DFT results

## reaction Ru(acac)3* + O* → Ru(acac)2* + CH3C(O)2CHC(CH3)O* on Ru(0001) precovered with 5.0 O per nm², 1.59 nm² cell, acac: acetylacetonate
harmonic transition-state theory on rev-vdW-DF2 results
remark: this method missed its lab check on clean surfaces' barriers; the barrier may be far too high, as the path may not begin at the reactant's lowest pose; the barrier may be too low, as DFT didn't follow the whole path; DFT didn't follow the whole path; may be too fast, as any rise to the separated fragments isn't counted
log10 of the site-normalized forward rate constant in s⁻¹ at unit coverages, 200 °C: -5.8
log10 of the site-normalized forward rate constant in s⁻¹ at unit coverages, 300 °C: -2.6
log10 of the site-normalized forward rate constant in s⁻¹ at unit coverages, 400 °C: -0.3

## clean TiN(100), etch step *Ti + *NH2 + HCl(g) → *Ti-Cl + NH3(g) (HCl turning NH2 into NH3; once the site has reacted with 2 HCl), periodic surface cell, 1.16 nm² in area
rev-vdW-DF2//r2SCAN+rVV10 results
remark: not checked against measurements; its electronic state is in doubt
E_ads before reaction (negative = bound): -0.80 eV

## amorphous In-Ga-Zn oxide (In:Ga:Zn = 4:2:3), H atom (neighbours In at 1.84 Å (which has 6 O), In at 1.87 Å (5 O); nearest O at 2.73 and 2.74 Å) at an O vacancy holding one H (charge -1; as H on metal; the missing O was bonded to 2 In and 1 Ga; nearest metals In at 1.9 Å, In at 2.1 Å, Ga at 2.9 Å, In at 3.1 Å and Ga at 3.2 Å)
HSE06 on r2SCAN geometries results
remark: such values missed their lab check, which had only other elements; a learned potential made the glass; it may ionize in a larger cell; metals trap two of the electrons, and in HSE06 such forms are almost never as stable as charge +1; includes a lasting rearrangement of the glass
²H C_Q: 0.069 MHz
η (EFG): 0.20

## α-cristobalite SiO2(101) with 4.9 single silanols per nm², reaction O-HfCl3* + MeOH → O-HfCl2(OMe)* + HCl (co-reactant's ligand exchange; following O-H* + HfCl4 → O-HfCl3* + HCl; the grafted Hf is bonded to one O and one OH of the surface), 1.63 nm² cell
transition-state theory on rev-vdW-DF2//r2SCAN+rVV10 results
remark: r2SCAN+rVV10 missed its lab check on barriers; the products lie above the transition state
log k (base 10, s⁻¹) referenced to the adsorbed state, T = 400 °C: 6.3

## non-crystalline Ga-Zn oxide of metal composition Ga:Zn = 1:2, Ga atom (bonded to 4 O; to 5 O without the defect; 3.78 Å from the defect) at an O vacancy holding two H (charge 0; as two H on metals; the missing O was bonded to 2 Ga and 1 Zn; nearest metals Ga at 1.8 Å, Zn at 2.0 Å, Zn at 2.5 Å, Zn at 2.6 Å and Zn at 3.5 Å)
r2SCAN results
remark: such values missed their lab check; a learned potential made the glass; includes a lasting rearrangement of the glass
⁷¹Ga quadrupolar coupling constant C_Q: 13.3 MHz
η (EFG): 0.64

## bare (100)-oriented copper surface, ordered monolayer of the carboxylic acid C19H38O2 (R-COOH → RCOO* + ½ H2, R = octadecyl), coverage 4.51 molecules nm⁻², 2 per surface cell
rev-vdW-DF2 results
total number of gauche linkages in the tails: 0 per cell
number of adsorbate–surface bonds averaged over the molecules: 2.5 per molecule
average distance from the adsorbate's O to the surface Cu atoms it is bonded to: 2.03 Å

## Mo atom dissolved interstitially in amorphous Pd80Si20, largest interstitial voids as initial sites, relaxed, arithmetic mean over sites
r2SCAN results
remark: a learned potential made the glass
Mo Bader charge in the transition state for the lowest-barrier migration hop: 0.97 e
atomic volume of Mo from Bader analysis, saddle point of the easiest hop: 13.7 Å^3
magnetic moment of Mo at the saddle point of the lowest-barrier hop: 0.3 Bohr magnetons
Mo nearest-neighbor distance in the transition state of the easiest hop: 2.44 Å

## F⁺ fragment ion production via e⁻ + CF3CF2CHF2 → CHF2CFCF3 + F⁺ + 2e⁻ in the gas phase, parent molecule: 1,1,1,2,2,3,3-heptafluoropropane
B2GP-PLYP-D3(BJ)//ωB97X-D3(BJ) results
remark: this method's mean absolute error is over its lab check's limit
minimum energy thermochemically required for the reaction at 0 K: 22.24 eV